DFT results

interstitial H at the asymmetric 52.2° grain boundary (3 -4 0)/(2 -11 10) (Σ75) in bcc Mo (site ranked 107 of 210 from the most stable by a learned potential, 0.67 solute atoms per nm²) was studied in LAK + Landauer transport (remark: the same calculation in r2SCAN missed its lab check on pure metals' clean boundaries), where its solute-induced increase in specific grain boundary resistance equals 0.016 fΩ m², its specific resistance equals 1.01 fΩ m², its average reflection probability R for electrons incident from the (3 -4 0) grain equals 53.9 %, its average reflection probability R for electrons incident from the (2 -11 10) grain equals 53.2 % and its G/A (Landauer) equals 0.5278 ×10¹⁵ S/m². O at the (10-11)[1-210] symmetric tilt grain boundary in hcp Ru (interstitial, 1.52 solute atoms per nm²) was studied in PBEsol + Landauer transport (remark: the same calculation in r2SCAN missed its lab check on pure metals' clean boundaries; may not be converged), where its solute-induced increase in specific grain boundary resistance equals 0.148 fΩ m², its specific resistance equals 0.432 fΩ m², its average probability of electron reflection equals 41.1 % and its G/A (Landauer) equals 0.9519 ×10¹⁵ S/m². fcc Cu bicrystal with an asymmetric 52.2° Σ75 boundary (3 -4 0)∥(2 -11 10) and interstitial F at the boundary (site ranked 21 of 62 from the most stable by a learned potential, 1.04 solute atoms per nm²) was studied in LAK + Landauer transport (remark: the same calculation in r2SCAN missed its lab check on pure metals' clean boundaries; the solute changed the boundary's structure; may depend on the cell's size), where its solute-induced increase in specific grain boundary resistance equals 0.049 fΩ m², its specific resistance equals 0.251 fΩ m², its average probability of electron reflection equals 22.6 % and its G/A (Landauer) equals 0.9022 ×10¹⁵ S/m². substitutional S on Al sites at the Σ3 (112)[1-10] STGB in CsCl-structured NiAl (2.49 solute atoms per nm²) was studied in LAK + Landauer transport (remark: the same calculation in r2SCAN missed its lab check on pure metals' clean boundaries; may not be converged), where its solute-induced increase in specific grain boundary resistance equals 0.377 fΩ m², its specific resistance equals 0.683 fΩ m², its average probability of electron reflection equals 41.6 % and its G/A (Landauer) equals 0.6095 ×10¹⁵ S/m². the Cl-doped Σ9 (221)[1-10] symmetric tilt grain boundary in fcc Ir (substituting for Ir, 4.51 solute atoms per nm²) was studied in PBEsol + SOC + Landauer transport (remark: the same calculation in r2SCAN missed its lab check on pure metals' clean boundaries; the solute changed the boundary's structure; may not be converged), where its solute-induced increase in specific grain boundary resistance equals 0.086 fΩ m², its specific resistance equals 0.757 fΩ m², its average probability of electron reflection equals 58.7 % and its G/A (Landauer) equals 0.7746 ×10¹⁵ S/m². the N impurity in a Σ3 [1-10](112) symmetric tilt boundary of FCC Rh (interstitial, 2.83 solute atoms per nm²) was studied in PBEsol + Landauer transport (remark: the same calculation in r2SCAN missed its lab check on pure metals' clean boundaries; the solute changed the boundary's structure; the functionals differ widely on the added resistance; may not be converged), where its solute-induced increase in specific grain boundary resistance equals 0.013 fΩ m², its specific resistance equals 0.399 fΩ m², its average probability of electron reflection equals 47.8 % and its G/A (Landauer) equals 1.199 ×10¹⁵ S/m².